Crystal  Symmetry  Theory  ⟨dNN⟩ (O site, 3-fold coordination) [Å]
FeV2TeO5  Cm  rVV10  1.997